DFT results

crystal, case, method, remark, indium-115 quadrupolar coupling C_Q [MHz]
amorphous-phase InGaZnO₄, "In atom (bonded to 5 O; 3.93 Å from the defect) at interstitial H (charge +1; as a hydroxyl; nearest metals Ga at 2.5 Å, In at 2.6 Å, In at 2.8 Å, Zn at 2.8 Å and Ga at 2.8 Å)", HSE06 on r2SCAN geometries, "such values missed their lab check, which had only other elements; a learned potential made the glass", 463